InGaAlSb<sub>3</sub> (No. 156), (11-20) surface plane, 6.6 Å slab by GGA-PBEsol -> mean nearest-neighbour (NN) spacing 2.685 Å, height difference between the highest and lowest nuclei in the film 5.237 Å, smallest interatomic separation 2.638 Å
CuPt-ordered GaAs<sub>0.5</sub>Sb<sub>0.5</sub> (No. 160), (11-20) surface plane, 4.2 Å slab by GGA-PBEsol -> mean nearest-neighbour (NN) spacing 2.470 Å, height difference between the highest and lowest nuclei in the film 2.891 Å, smallest interatomic separation 2.418 Å
monoclinic HfO<sub>2</sub>, (001) surface plane, 7.9 Å slab by GGA-PBE -> mean nearest-neighbour (NN) spacing 1.993 Å, height difference between the highest and lowest nuclei in the film 7.255 Å, smallest interatomic separation 1.971 Å
Ni<sub>3</sub>AuIn<sub>2</sub> (No. 107), (100) surface plane, 3.9 Å slab by GGA-PBEsol -> mean nearest-neighbour (NN) spacing 2.448 Å, height difference between the highest and lowest nuclei in the film 2.301 Å, smallest interatomic separation 2.295 Å
InTe (No. 12), (110) surface plane, 12.4 Å slab by GGA-PBEsol -> mean nearest-neighbour (NN) spacing 2.899 Å, height difference between the highest and lowest nuclei in the film 11.73 Å, smallest interatomic separation 2.884 Å
cubic BaCl2 (Fm-3m), (111) surface, 12.5 Å film by r²SCAN -> mean nearest-neighbour (NN) spacing 3.163 Å, height difference between the highest and lowest nuclei in the film 10.64 Å, smallest interatomic separation 3.151 Å
TiTaGe2Si2 (F222), (110) surface, 6.3 Å film by LDA -> mean nearest-neighbour (NN) spacing 2.450 Å, height difference between the highest and lowest nuclei in the film 5.946 Å, smallest interatomic separation 2.380 Å
MgO, (110) surface plane, 6.0 Å slab by GGA-PBE -> mean nearest-neighbour (NN) spacing 2.010 Å, height difference between the highest and lowest nuclei in the film 4.417 Å, smallest interatomic separation 2.003 Å
In<sub>3</sub>AlGa<sub>2</sub>N<sub>6</sub> (No. 157), (10-10) surface plane, 5.1 Å slab by GGA-PBE -> mean nearest-neighbour (NN) spacing 1.945 Å, height difference between the highest and lowest nuclei in the film 3.667 Å, smallest interatomic separation 1.867 Å
PtNiAl<sub>2</sub> (No. 139), (100) surface plane, 8.3 Å slab by r²SCAN -> mean nearest-neighbour (NN) spacing 2.486 Å, height difference between the highest and lowest nuclei in the film 6.357 Å, smallest interatomic separation 2.397 Å
MnCoNi2 (Pmmm), (110) surface, 6.2 Å film by GGA-PBE -> mean nearest-neighbour (NN) spacing 2.460 Å, height difference between the highest and lowest nuclei in the film 4.508 Å, smallest interatomic separation 2.426 Å
Ge (No. 194), (0001) surface plane, 17.4 Å slab by GGA-PBEsol -> mean nearest-neighbour (NN) spacing 2.869 Å, height difference between the highest and lowest nuclei in the film 14.18 Å, smallest interatomic separation 2.806 Å
L12 AuCu<sub>3</sub> (No. 221), (111) surface plane, 10.9 Å slab by GGA-PBE -> mean nearest-neighbour (NN) spacing 2.640 Å, height difference between the highest and lowest nuclei in the film 8.852 Å, smallest interatomic separation 2.602 Å
alpha-MoSi2 (I4/mmm), (110) surface, 9.0 Å film by GGA-PBEsol -> mean nearest-neighbour (NN) spacing 2.536 Å, height difference between the highest and lowest nuclei in the film 6.754 Å, smallest interatomic separation 2.506 Å
ilmenite NiTiO3 (R-3), (0001) surface, 13.6 Å film by GGA-PBEsol -> mean nearest-neighbour (NN) spacing 1.884 Å, height difference between the highest and lowest nuclei in the film 11.45 Å, smallest interatomic separation 1.790 Å
ordered WS<sub>1.75</sub>Te<sub>0.25</sub> (No. 8), nanosheet, 1 layer thick by PBE+D3(BJ) -> mean nearest-neighbour (NN) spacing 2.436 Å, out-of-plane distance between the outermost atoms 3.552 Å, cell parameter a 6.385 Å